Mg2AgIn intermetallic [Fm-3m] by DFT (r2SCAN) -> density 5.58 g/cm³, cohesive energy 2.31 eV/atom, states at Fermi level 0.302 per eV per atom
O6TeTl2W [R3m] by r2SCAN+rVV10 -> density 8.66 g/cm³, energy above competing phases 76 meV/atom, cohesive energy 4.79 eV/atom
cesium barium mercury fluoride Cs2BaHg2F4 [C2/m] by r2SCAN+rVV10 -> density 5.90 g/cm³, energy above competing phases 177 meV/atom, cohesive energy 3.49 eV/atom
Sb5Te4 [C2/m] by DFT (r2SCAN) -> density 6.25 g/cm³, energy above competing phases 39 meV/atom, cohesive energy 2.48 eV/atom, states at Fermi level 0.27 per eV per atom
Hf2Zr3Si3B [P63/mcm] by DFT (r2SCAN) -> density 7.79 g/cm³, energy above competing phases 90 meV/atom, cohesive energy 6.40 eV/atom, states at Fermi level 0.60 per eV per atom
copper chromium oxide CuCrO2 [Pnma] by r2SCAN+U -> density 5.93 g/cm³, energy above competing phases 176 meV/atom
Al3AsS3 [Pmm2] by DFT (r2SCAN) -> density 2.66 g/cm³, energy above competing phases 25 meV/atom, cohesive energy 4.26 eV/atom
lithium lutetium carbide LiLuC [F-43m] by r2SCAN+D4 -> density 7.75 g/cm³, energy above competing phases 31 meV/atom
YNi2 [Fd-3m] by DFT (r2SCAN) -> density 7.59 g/cm³, energy above competing phases 5 meV/atom, cohesive energy 4.84 eV/atom, states at Fermi level 0.39 per eV per atom
rubidium potassium scandium chloride Rb2KScCl6 [Fm-3m] by r2SCAN+rVV10 -> density 2.52 g/cm³, energy above competing phases 40 meV/atom, cohesive energy 3.88 eV/atom
barium platinum antimonide BaPt4Sb12 [Im-3] by DFT (r2SCAN) -> density 8.87 g/cm³, energy above competing phases 127 meV/atom, cohesive energy 3.66 eV/atom, states at Fermi level 0.76 per eV per atom
copper vanadium oxide CuVO3 [Fmmm] by r2SCAN+rVV10 -> density 3.68 g/cm³, energy above competing phases 113 meV/atom, cohesive energy 5.37 eV/atom
Li3TaS4 [C2] by DFT (r2SCAN) -> density 3.92 g/cm³, cohesive energy 4.43 eV/atom
CuAg4Al8 intermetallic [I4mm] by r2SCAN+rVV10 -> density 5.78 g/cm³, energy above competing phases 41 meV/atom, cohesive energy 3.63 eV/atom, states at Fermi level 0.31 per eV per atom
NiMnSc2O6 [R3] by r2SCAN+U -> density 4.74 g/cm³, energy above competing phases 42 meV/atom
thorium iridium silicide ThIrSi2 [Cmcm] by DFT (r2SCAN) -> density 10.62 g/cm³, energy above competing phases -9 meV/atom, cohesive energy 6.65 eV/atom, states at Fermi level 0.40 per eV per atom
magnesium protactinium nitride Mg2PaN3 [C2/m] by DFT (r2SCAN) -> density 7.05 g/cm³, cohesive energy 5.40 eV/atom
barium platinum antimonide BaPtSb [P-6m2] by DFT (r2SCAN) -> density 8.42 g/cm³, energy above competing phases -66 meV/atom, cohesive energy 4.51 eV/atom, states at Fermi level 0.59 per eV per atom
Mg4GeS5 [I4] by DFT (r2SCAN) -> density 3.01 g/cm³, energy above competing phases 69 meV/atom, cohesive energy 3.90 eV/atom
IO4Rb [I41/a] by DFT (r2SCAN) -> density 4.01 g/cm³, energy above competing phases 83 meV/atom, cohesive energy 2.99 eV/atom; vs lab value: density = 3.918 g/cm³ (289 K)
Ag2IrI6 [R-3] by r2SCAN+rVV10 -> density 6.78 g/cm³, energy above competing phases 19 meV/atom, cohesive energy 2.71 eV/atom, states at Fermi level 1.11 per eV per atom
nickel scandium nitride NiSc2N2 [I4/mmm] by DFT (r2SCAN) -> density 5.01 g/cm³, cohesive energy 6.07 eV/atom, states at Fermi level 0.152 per eV per atom
melilite-type Be2GeLa2O7 by DFT (r2SCAN) -> density 5.45 g/cm³, energy above competing phases -21 meV/atom, cohesive energy 6.37 eV/atom
ClKO4SZn [P3] by DFT (r2SCAN) -> density 2.62 g/cm³, energy above competing phases 0 meV/atom, cohesive energy 4.00 eV/atom
scandium ruthenium boride ScRuB2 [Pnma] by DFT (r2SCAN) -> density 6.22 g/cm³, energy above competing phases 22 meV/atom, cohesive energy 6.44 eV/atom, states at Fermi level 0.50 per eV per atom
barium calcium bromide Ba2CaBr6 [P-62m] by DFT (r2SCAN) -> density 4.66 g/cm³, energy above competing phases 32 meV/atom, cohesive energy 4.01 eV/atom
barium mercury indium germanide BaHg4In2Ge2 [P4/mmm] by DFT (PBEsol) -> density 9.82 g/cm³, states at Fermi level 0.53 per eV per atom
BrClLa2O2 [P4mm] by DFT (r2SCAN) -> density 5.67 g/cm³, energy above competing phases 5 meV/atom, cohesive energy 6.09 eV/atom
C6GeSiSr2 [P-6m2] by DFT (r2SCAN) -> density 3.84 g/cm³, energy above competing phases 44 meV/atom, cohesive energy 6.00 eV/atom, states at Fermi level 0.28 per eV per atom
Ga3P3S10Se2 [P1] by r2SCAN+rVV10 -> density 3.17 g/cm³, energy above competing phases 3 meV/atom, cohesive energy 3.59 eV/atom
lanthanum ruthenium silicide LaRu2Si2 [I4/mmm] by r2SCAN+rVV10 -> density 7.46 g/cm³, energy above competing phases -107 meV/atom, cohesive energy 6.39 eV/atom, states at Fermi level 0.38 per eV per atom
Ca2Mg2Cd intermetallic [I4/mmm] by DFT (PBEsol) -> density 2.94 g/cm³, states at Fermi level 0.60 per eV per atom